Calculated properties

Crystal & Symmetry & Case & Functional & Remark & Result & measured \\
\hline
Ge$_{2}$SbScTe$_{5}$ & P3m1 & - & DFT-PBE & doubtful: it includes the strain energy of another functional's geometry & ΔE$_{f}$ -0.40 eV per atom & - \\
MgPbZr2S6 & Pmm2 & +1% biaxial strain in the (100) plane & DFT-PBEsol & doubtful: the cells may differ in a second way, such as a distortion that only some of them made, so their differences needn't come from the stated change & a 4.289 angstrom; ρ 3.674 g/cm³; nearest-neighbor distance averaged over all atoms 2.432 angstrom; shortest bond length from Zr to its first coordination sphere 2.322 angstrom; first-shell Zr bond distance (max.) 2.721 angstrom; relative change in the (100) interplanar spacing -0.857 % & - \\
Ge$_{2}$C$_{3}$ & R$\bar{3}$m & under 1.5 GPa pressure & rVV10 & - & cell volume per atom 11.4 A^3/atom & - \\
NbW$_{3}$S$_{8}$ & Cm & [010] axis strained uniaxially by -2% & GFN1-xTB (tight binding) & - & cell volume per atom 16.4 A^3/atom & - \\
AgAuSn$_{8}$ & C222 & - & DFT (LDA) & doubtful: it includes the strain energy of another functional's geometry & ΔE$_{f}$ -0.06 eV per atom & - \\
Ta2TiC3 & P-3m1 & -2.25% biaxial strain in the (11-20) plane, other dimensions held & DFT-PBE & - & theoretical band-gap energy 0.00 eV & - \\
Cs (cesium) & Fm$\bar{3}$m & - & MS2 & - & mean density of states in a window of roughly ±0.2 eV centred on E$_{F}$ 1.219 states/eV per atom; mean magnitude of the group velocity on the Fermi surface 5.811 10⁵ m/s; energy relative to the body-centred cubic (bcc) structure 0.46 meV per atom & - \\
TlSe-type InTlTe$_{2}$ & - & - & DFT-PBEsol & - & C33 61.99 GPa; C44 16.68 GPa; Poisson's ratio (Hill) 0.257; longitudinal wave velocity of the polycrystalline aggregate 2.500 km/s; polycrystalline transverse sound velocity 1.430 km/s; θ$_{D}$^el 149.8 K & Debye temperature = 148 K (TlSe type) \\
W$_{3}$Mo$_{2}$ & C2/m & - & DFT-PBE & - & mean density of states in a window of roughly ±0.2 eV centred on E$_{F}$ 0.496 states/eV per atom & - \\
WMoO$_{6}$ & P4mm & ε$_{biax}$ = -0.8% in the (001) plane & PET-OMat-S (machine-learned potential) & - & energy relative to the unstrained structure 2.395 meV per atom; mean in-plane normal stress in the tension-positive convention -3.357 GPa & - \\
1T-PtSe2 & P-3m1 & -3% uniaxial strain along [1-100], other dimensions held & PBE+D3(BJ) & - & nearest-neighbor distance averaged over all atoms 2.497 angstrom; shortest bond length from Pt to its first coordination sphere 2.497 angstrom; first-shell Pt bond distance (max.) 2.518 angstrom & - \\
zinc-blende GaN & F-43m & +2.4% uniaxial strain along [001], other dimensions held & GW (G0W0@PBE) & - & theoretical direct band gap 2.170 eV & unstrained GaN (zincblende, F-43m): band gap = 3.3 eV (0 K) \\
MnFePtPd & Cmmm & - & LDA (VWN) & - & mean density of states in a window of roughly ±0.2 eV centred on E$_{F}$ 1.140 states/eV per atom; spin polarization near E$_{F}$ -26.34 %; largest on-site spin moment 3.337 μ_B & - \\
V$_{2}$WNb$_{2}$C$_{5}$ & R$\bar{3}$m & ε$_{biax}$ = -1% in the (0001) plane & DFT-PBEsol & - & a 3.020 angstrom; lattice parameter c 37.47 angstrom; ρ 8.947 g/cm³; nearest-neighbor distance averaged over all atoms 2.126 angstrom; shortest bond length from C to its first coordination sphere 2.082 angstrom; first-shell C bond distance (max.) 2.206 angstrom & - \\
ScSbSe$_{3}$ & R3m & - & PBE+D3(BJ) & - & ΔE$_{f}$ -0.97 eV per atom & - \\
ferberite (iron tungstate) & P2/c & +1.6% strain along the [001] axis, no transverse cell relaxation & DFT-PBE & - & nearest-neighbor distance averaged over all atoms 1.912 angstrom; shortest bond length from O to its first coordination sphere 1.828 angstrom; first-shell O bond distance (max.) 2.139 angstrom & - \\
Ni$_{3}$Cu$_{3}$Sn$_{2}$ & Amm2 & ε$_{biax}$ = +2.4% in the (100) plane & DFT-PBE & - & cell volume per atom 14.1 A^3/atom & - \\
Ba2Bi2Se5 & P-3m1 & - & rev-vdW-DF2 & - & lowest zone-centre optic mode frequency (negative when imaginary) 25.45 cm-1 & - \\
Si2CGe & P-4m2 & +2% biaxial strain in the (001) plane & DFT (LDA) & - & theoretical band-gap energy 0.00 eV & - \\
Sn$_{2}$GeSiO$_{8}$ & Pm & ε$_{biax}$ = -1.5% in the (001) plane & SevenNet-l3i5 (machine-learned potential) & - & energy relative to the unstrained structure 4.496 meV per atom; mean in-plane normal stress in the tension-positive convention -4.529 GPa & - \\
Ga$_{2}$SeS & - & 2D slab & DFT-PBE & doubtful & CBM depth below vacuum 4.10 eV & - \\
CsLuS$_{2}$O$_{8}$ & C2/m & ε$_{biax}$ = +0.5% in the (100) plane & PBE+D3(BJ) & - & energy relative to the unstrained structure 0.205 meV per atom; mean in-plane normal stress in the tension-positive convention 0.219 GPa & - \\
GeSi2O6 & C2 & -0.8% biaxial strain in the (001) plane & rigid-ion Morse (force field) & - & cell volume per atom 13.5 A^3/atom & - \\
Mg$_{4}$GeSiO$_{8}$ & P3m1 & - & DFT-PBEsol & - & harmonic mean of the directional hole effective masses 3.528 m_0 & - \\
VWN$_{2}$ & Imm2 & - & DFT-PBEsol & - & mean density of states in a window of roughly ±0.2 eV centred on E$_{F}$ 0.516 states/eV per atom; mean magnitude of the group velocity on the Fermi surface 3.940 10⁵ m/s & - \\
Pt$_{3}$NiSi$_{4}$ & Pmc2$_{1}$ & - & DFT-PBE & - & cell volume per atom 14.6 A^3/atom & - \\
TaVC & P3m1 & - & MACE-MPA-0 (machine-learned potential) & - & cell volume per atom 12.6 A^3/atom & - \\
BaSrTi$_{2}$O$_{6}$ (BST50) & Cm & +1% strain along the [100] axis, no transverse cell relaxation & DFT-PBEsol & - & theoretical band-gap energy 2.08 eV & Ba0.5Sr0.5TiO3 (alloy, Pm-3m): optical gap = 3.05 eV (film, spin-coated at 5500 rpm on Si(100), annealed 850 C, reflectance Tauc plot) \\
PbSrNb2O6 & P4/mmm & -1.2% biaxial strain in the (001) plane & DFT-PBE & - & cell volume per atom 13.3 A^3/atom & - \\
Pb$_{3}$HfZrRuO$_{9}$ & P3m1 & - & DFT-PBEsol & - & ΔE$_{f}$ -2.09 eV per atom & - \\
Nb$_{2}$Zr$_{2}$N$_{3}$ & I4/mmm & [110] axis strained uniaxially by +2.4% & DFT-PBE & - & a 4.571 angstrom; lattice parameter c 8.726 angstrom; ρ 7.477 g/cm³; nearest-neighbor distance averaged over all atoms 2.177 angstrom; shortest bond length from Zr to its first coordination sphere 2.170 angstrom; first-shell Zr bond distance (max.) 2.286 angstrom & - \\
Al$_{2}$In$_{2}$BiAs$_{2}$Sb & Pmm2 & [010] axis strained uniaxially by -3% & DFT (LDA) & - & energy relative to the unstrained structure 5.796 meV per atom; uniaxial normal stress (compression negative) -2.231 GPa & - \\